monoclinic HfO2 [P21/c], La on Hf's site next to interstitial Cu, charge +1, spin 1/2, about C1 symmetry, nucleus: O with 1 Cu at 1.91 Å, 2 Hf at 2.14 to 2.15 Å and 1 La at 2.42 Å, 1.91 Å from the atom with the most spin | HSE06 (remark: the sign means little, as η is near 1) | oxygen-17 quadrupole coupling constant (QCC) 4.30 MHz | EFG asymmetry (V_xx − V_yy)/V_zz 0.93
InAlP2 (P-4m2) with Zn on 12.5% of the In sites (1.4×10²¹ cm⁻³), ordered alloy, periodic array of neutral dopants, at the undoped r2SCAN lattice, no spin-orbit coupling | HSE06 on r2SCAN geometries (remark: not checked against measurements) | hole Fermi energy (E_v − E_F) with the acceptors replaced by host atoms and their holes compensated by jellium 0.317 eV
wurtzite AlN [P63mc], B on Al's site next to a vacancy of N, charge +2, spin 1/2, about Cs symmetry, nucleus: N with 4 Al at 1.85 to 1.92 Å, 1.85 Å from the atom with the most spin, mean of 2 alike | HSE06 | ¹⁴N principal hyperfine coupling constant (smallest in magnitude) 4.60 MHz | principal component of A(¹⁴N) with the second-largest magnitude 4.66 MHz | ¹⁴N hyperfine A-tensor eigenvalue with the largest absolute value 9.21 MHz | core spin-polarisation contribution to the ¹⁴N Fermi contact term -1.32 MHz
amorphous In-Ga-Zn oxide (In:Ga:Zn = 4:1:1), O atom (of a hydroxyl; neighbours Zn at 2.10 Å (which has 4 O), In at 2.25 Å (5 O), In at 2.28 Å (6 O); H at 0.973 Å; 0.97 Å from the defect) at interstitial H (charge -1; as a hydroxyl; nearest metals Zn at 2.3 Å, In at 2.6 Å, In at 2.6 Å, Zn at 2.9 Å and In at 3.0 Å) | r2SCAN ΔSCF (remark: a learned potential made the glass; it may ionize in a larger cell; metals trap two of the electrons, and in HSE06 such forms are almost never as stable as charge +1; without the cell's charged background, about 0.2 eV higher per unit of positive charge) | E_B(O 1s) − ⟨E_B(O 1s, defect-free film)⟩ 1.59 eV
pristine (0001) facet of β-phase Si3N4, C atom (in C11H22HfN3; bonded to H, 2 C and Hf; one of 4 alike) of reacted HfCp(NMe2)3 (split into C11H22HfN3 (on N and Si) and H (on N)), 0.67 nm⁻² coverage | HSE06 ΔSCF on r2SCAN+rVV10 geometries (remark: its lab check passed, but had no case like this; the surface is metastable, as it has a lower form; other products may be lower) | C 1s binding energy (referenced to the vacuum level of the adsorbate-free surface, calibrated to one measured line) 290.36 eV
clean Ru(0001) surface, band of the symmetric N-C stretch of CH3 bonded to N (4 modes per cell) at the reacting site after the step Ti(NMe2)4 → Ti(NMe2)3* + NMe2*, A_cell = 1.0 nm² | r2SCAN+rVV10 (remark: such values missed their lab check in r2SCAN+rVV10; the product may have lower forms) | position of the band's lowest-lying mode in the harmonic approximation 919 cm^-1 | ν̃_harm of the band's highest-wavenumber component 950 cm^-1
amorphous In-Ga-Zn oxide (In:Ga:Zn = 2:3:1), O atom (bonded to 2 In and 2 Ga; 3.19 Å from the defect) at interstitial H (charge -1; as a hydroxyl; nearest metals In at 2.3 Å, Ga at 2.5 Å, Ga at 2.6 Å, Ga at 2.7 Å and Zn at 3.0 Å) | HSE06 on r2SCAN geometries (remark: such values missed their lab check; a learned potential made the glass; metals trap two of the electrons, and in HSE06 such forms are almost never as stable as charge +1; includes a lasting rearrangement of the glass) | C_Q(¹⁷O) 2.92 MHz
Pt(100) surface [Fm-3m], without surface reconstruction | r2SCAN+rVV10 on rescaled PBEsol geometries (remark: not checked against measurements) | work function Φ 5.82 eV; vs experiment: work function 5.8 eV (single crystal, (100) face, clean surface)
amorphous oxide with a metal composition of In:Ga:Zn = 1:4:1, O atom (of a hydroxyl; neighbours Ga at 1.85 Å (which has 4 O), Ga at 1.87 Å (5 O); H at 1.062 Å; 1.06 Å from the defect) at interstitial H (charge -1; as a hydroxyl; nearest metals Ga at 2.3 Å, Ga at 2.5 Å, Ga at 2.5 Å, Ga at 2.9 Å and In at 3.3 Å) | r2SCAN (remark: not checked against measurements; a learned potential made the glass; metals trap two of the electrons, and in HSE06 such forms are almost never as stable as charge +1; includes a lasting rearrangement of the glass; without the cell's charged background, about 0.2 eV higher per unit of positive charge; with the core hole its sign may differ) | initial-state ΔBE(O 1s) vs. the O mean in the defect-free film 0.57 eV | initial-state O 1s core-level binding energy shift relative to the same atom in the defect-free structure 0.56 eV
hafnon (HfSiO4), Si on the Hf site paired with Ti at the Hf position, charge +1, spin 1/2, about C1 symmetry, nucleus: Si with 5 O at 1.72 to 1.85 Å and 1 Si at 2.53 Å, part of the defect, 3.05 Å from the atom with the most spin | PBEsol on HSE06 geometries (remark: the isotropic part lacks core polarization) | ²⁹Si isotropic hyperfine coupling constant 2.33 MHz | anisotropic part b of the silicon-29 hyperfine interaction (where A∥ = a + 2b) -0.29 MHz
antipolar Pbca-Hf0.5Zr0.5O2 with 6.25% of the host cations replaced by tin, Hf15Zr15Sn2O64 SQS supercell, one configuration, matched to the polar phase's (111) plane at 0% biaxial strain, own lowest-energy orientation | r2SCAN (remark: not checked against measurements) | smallest pseudocubic lattice constant 5.033 angstrom | pseudocubic lattice parameter b_pc, with a_pc ≤ b_pc ≤ c_pc 5.082 angstrom | maximum pseudocubic lattice parameter 5.257 angstrom
t-phase ZrO2 (P42/nmc) with 6.25% Na (cation-site basis) and 4.69% compensating O vacancies (O-site basis), σ = 0, single SQS configuration, Zr30Na2O61 | r2SCAN+rVV10 | calculated density 5.830 g cm⁻³ | effective polar optical phonon frequency 245 cm^-1
Al(CH3)3 on Al/Co-terminated CoAl(110) with 6.6 preadsorbed Cl atoms/nm², lateral cell area: 0.91 nm² | rev-vdW-DF2 | r_max(Al–C), adsorbate-internal bonds 1.98 angstrom
amorphous oxide with a metal composition of In:Ga:Zn = 3:1:1, O atom (neighbours In at 2.20 Å (which has 6 O), In at 2.25 Å (6 O), In at 2.34 Å (6 O), In at 2.44 Å (4 O); 3.35 Å from the defect) at an O vacancy holding one H (charge -1; as H on metal; the missing O was bonded to 4 In; nearest metals In at 2.2 Å, In at 2.3 Å, In at 2.5 Å, In at 2.6 Å and Ga at 3.5 Å) | r2SCAN ΔSCF (remark: not checked against measurements; a learned potential made the glass; it may ionize in a larger cell; metals trap two of the electrons, and in HSE06 such forms are almost never as stable as charge +1; without the cell's charged background, about 0.2 eV higher per unit of positive charge) | E_B(O 1s) − ⟨E_B(O 1s, defect-free film)⟩ -1.10 eV
transition state of the gas-phase ligand exchange Ru(MeCp)2 + AlCl3 → Ru(MeCp)Cl + Al(MeCp)Cl2, elementary reaction 1 of 2 in the spin-singlet route | ωB97X-D3(BJ) | Ru-C bond length (bond that breaks during the reaction) 2.14 angstrom | Mayer bond order of the Ru–C bond broken in the reaction 1.69 | Al-Cl bond length (bond that breaks during the reaction) 2.16 angstrom | Mayer bond order of the Al–Cl bond broken in the reaction 0.89 | Ru–Cl distance (bond formed in the reaction) 2.87 angstrom | Mayer bond order (MBO) of the Ru–Cl bond created during the reaction 0.23
2H-MoTe2 [P63/mmc], interstitial Ta | G0W0@r2SCAN + r2SCAN+rVV10 relaxation energies (remark: a lower state may be missing; not converged with the cell's size; spin-orbit coupling matters here, and is left out; less sure for a partly filled d or f shell; not checked against measurements) | (0/-1) charge transition level above the VBM 0.71 eV
anatase TiO2 [I41/amd], Bi on Ti's site, net spin 0 μB at charge +1 and 1 μB at charge 0 | r2SCAN (remark: one charge is never the lowest (negative U); such values missed their lab check) | lattice relaxation energy in charge state +1, starting from the relaxed structure of charge state 0 0.88 eV | S_HR in charge state +1, from the geometry of charge state 0 14 | effective phonon energy ħΩ in charge state +1, along the +1/0 configuration coordinate 56 meV | lattice relaxation energy in charge state 0, starting from the relaxed structure of charge state +1 0.79 eV | S_HR in charge state 0, from the geometry of charge state +1 13 | effective phonon energy ħΩ in charge state 0, along the +1/0 configuration coordinate 51 meV
intermediate of the gas-phase ligand exchange Ir(cod)Cp + AlCl3 → Ir(cod)Cl + AlCpCl2, singlet, with both the old and the new bonds; cod: 1,5-cyclooctadiene | PW6B95-D3(BJ)//ωB97X-D3(BJ) (remark: not checked against measurements) | enthalpy relative to the separated reactants at 298 K -32.4 kJ/mol
α-quartz SiO2 [P3221], C at the O position paired with a Cu interstitial, spin magnetic moments of 2 and 1 μB in charge states +1 and 0, respectively | r2SCAN (remark: the spin is unsure; such values missed their lab check) | lattice relaxation energy in charge state +1, starting from the relaxed structure of charge state 0 1.04 eV | lattice relaxation energy in charge state 0, starting from the relaxed structure of charge state +1 1.35 eV
diffusion of the pair of substitutional Cl and a vacancy on Si sites in bulk CoSi2 | r2SCAN (remark: this method missed its lab check) | barrier to migration 1.94 eV
alpha-Al2O3 [R-3c], Ge on Al's site next to Mg on Al's site, charge 0, atom: Ge with 6 O at 1.88 to 1.92 Å, part of the defect | PBEsol ΔSCF on r2SCAN geometries (remark: such values missed their lab check) | Ge 2p core-level binding energy shift relative to substitutional Ge on the Al site in charge state +1 -0.54 eV
a single Ru adatom on Cu(100) with W in a quarter of its top layer | PBEsol (remark: a lower site may have been missed; the added element's arrangement is assumed) | d_TS(ad–W), shortest, lowest-barrier hop 2.14 angstrom | z_TS − z_top(clean) for the lowest-barrier hop 1.59 angstrom | net Bader charge at the saddle point of the lowest-energy hopping path -0.17 e | absolute Hirshfeld spin moment of the adatom at the saddle point of the easiest hop 0.00 Bohr magnetons
CHCHCHCCHCH/Rh(100) | rev-vdW-DF2 (remark: this method missed its lab check) | formation energy w.r.t. CH4(g) + H2(g) 4.73 eV
Ruddlesden-Popper phase Sr4Hf3O10, film with +2% biaxial strain in the (001) plane, P21/c symmetry, ideal Ruddlesden-Popper frame with a ≤ b, single-domain state at constant strain and 0 K | PBEsol (remark: not checked against measurements; the Ruddlesden-Popper cell can't hold tilts that may lower it) | Tr(ε_static)/3 34.7 | total (electronic + ionic) out-of-plane dielectric constant 18.8 | ε_a(0) 42.6 | static dielectric constant along b 42.6 | c-axis static κ 18.9